Compound	System	Method	Remark	Shift of the mean ΔBE (O 1s − In 3d) from its value in crystalline In2O3 [eV]	Shift of the mean ΔBE (O 1s − Zn 2p) from its value in crystalline ZnO [eV]
a-InZnO (In:Zn = 1:3)	melt-quench model no. 5, without defects	HSE06 ΔSCF on r²SCAN geometries	such values missed their lab check; a learned potential made the glass	-0.01	-0.41
a-InZnO (In:Zn = 5:1)	melt-quench model no. 6, without defects	LAK ΔSCF on r²SCAN geometries	such values missed their lab check; a learned potential made the glass	-0.20	-0.52